{"formula": "orthorhombic ordered In0.5Al0.5P0.5Sb0.5", "sg": "Pmm2, no. 25", "xc": "HSE06@PBE", "calculated energy band gap [eV]": 0.9}
{"formula": "grattarolaite (Fe3PO7)", "case": "-2.4% biaxial strain in the (0001) plane", "xc": "PBE", "remark": "not the ground state", "magnetic moment per atom [μB per atom]": 1.4}
{"formula": "trigonal NbWSn2Te8", "sg": "P3m1, no. 156", "case": "at 6 GPa", "xc": "PBE", "DOS within ~0.4 eV of E_F [states/eV per atom]": 0.541}
{"formula": "rhombohedral Hf5Al2C3", "sg": "R-3m, no. 166", "xc": "PBE", "remark": "doubtful", "DOS within ~0.2 eV of E_F [states/eV per atom]": 0.237}